First-principles data

*Al(CH2CHCH2)I2 → *Al(CH2CHCH2)I + *I on the Al/Ir-terminated IrAl(110) facet was studied in r2SCAN+rVV10//rev-vdW-DF2 (remark: this method puts whole depositions too far uphill), where its ΔE_rxn (species adsorbed separately) equals -0.11 eV.

ZrO2 (polar orthorhombic, Pca2_1) co-doped with Gd on 6.25% and Ge on 3.12% of cation sites, with charge-compensating vacancies on 1.56% of the O sublattice (fully relaxed (zero stress), one Zr29Gd2GeO63 SQS realization, single ferroelectric domain, Voigt axes 1 ∥ long lattice vector and 3 ∥ P counted from fluorite) was studied in HSE (remark: not checked against measurements), where its d31 equals -1.7 pm/V, its d32 equals -2.9 pm/V, its d15 equals 1.6 pm/V and its d24 equals 12.1 pm/V.

The etch reaction Cu(s) + H(Me2amd)(g) → Cu(Me2amd)(g) + 0.5 H2(g) (Me2amd = N,N'-dimethylacetamidinate) of Cu bulk in Fm-3m was studied in rev-vdW-DF2//r2SCAN+rVV10 (remark: only r2SCAN+rVV10 has a lab check's verdict), where its overall reaction energy per atom removed equals 2.96 eV.

Within r2SCAN with spin–orbit coupling, LuAu2In in Fm-3m (r2SCAN structure) is found to have a ballistic conductance per unit area across the (001) plane of 0.635 ×10¹⁵ S/m², a ballistic conductance per unit area across the (110) plane of 0.645 ×10¹⁵ S/m² and a ballistic conductance per unit area across the (111) plane of 0.677 ×10¹⁵ S/m².